Calculated properties

amorphous phase of InGaZnO4 (3 K/ps quench), Zn atom (bonded to 5 O; to 4 O without the defect; 2.77 Å from the defect) at interstitial H (charge -1; as a hydroxyl; nearest metals In at 2.5 Å, In at 2.5 Å, In at 2.7 Å, Zn at 2.8 Å and Zn at 2.8 Å) by LAK on r²SCAN geometries (remark: such values missed their lab check; a learned potential made the glass; it may ionize in a larger cell; metals trap two of the electrons, and in HSE06 such forms are almost never as stable as charge +1; includes a lasting rearrangement of the glass) => QCC C_Q for Zn-67 -18.4 MHz
alpha-quartz silicon dioxide (space group P3_221), defect pair of substitutional S on the O site and a Na interstitial, charge -1, atom: Si with 3 O at 1.63 to 1.69 Å and 1 Si at 2.44 Å, part of the defect by r²SCAN => QTAIM atomic charge of Si in the ground state 1.95 e, Bader charge difference Δq of Si (defective minus pristine crystal) -1.31 e